[PBEsol] Sc2GeS4 (C2/m, No. 12): B0 = 60 GPa